First-principles data

r2SCAN+rVV10 predicts that Cu6Mn13Al5Te24 (C222, #21) has a net magnetization of 0.08 Bohr magnetons per atom.
r2SCAN+rVV10 gives ordered In0.75Ga0.25Se0.25S0.75 (P21/m, #11) a net magnetization of 0.00 Bohr magnetons per atom.
DFT (r2SCAN) gives Mg8Ti3NbCO7N4 (P3m1) a net magnetization of 0.00 Bohr magnetons per atom.
DFT (r2SCAN) gives UMgAsN (P4/nmm, #129) (remark: the magnetic order is undecided) a net magnetization of 0.50 Bohr magnetons per atom.
r2SCAN+rVV10 gives AlSi8As (Pmn21) a net magnetization of 0.00 Bohr magnetons per atom.
DFT (r2SCAN) predicts that Si2BAsO8 (P-4, #81) has a net magnetization of 0.00 Bohr magnetons per atom.
DFT (r2SCAN) predicts that ordered Pd2OBr0.25Cl1.75 (Pmm2, #25) has a net magnetization of 0.00 Bohr magnetons per atom.
r2SCAN+U gives TaV2O6 (P42/mnm, #136) a net magnetization of 0.33 Bohr magnetons per atom.
DFT (r2SCAN) predicts that Sc3CCl3 (I4132, #214) has a net magnetization of 0.00 Bohr magnetons per atom.
DFT (r2SCAN) gives Ba4YN3 (R-3m, #166) a net magnetization of 0.00 Bohr magnetons per atom.
DFT (r2SCAN) predicts that In5Te4Br (I4/mmm, #139) has a net magnetization of 0.00 Bohr magnetons per atom.
DFT (r2SCAN) predicts that LiTiNbO5 (Cmc21, #36) has a net magnetization of 0.00 Bohr magnetons per atom.